{"compound": "Zn3Sr4Si5", "space_group": "P6_3/mmc", "method": "r²SCAN", "density [g/cm³]": 4.04, "energy above competing phases [meV/atom]": 7, "cohesive energy [eV/atom]": 3.42, "states at Fermi level [per eV per atom]": 0.29}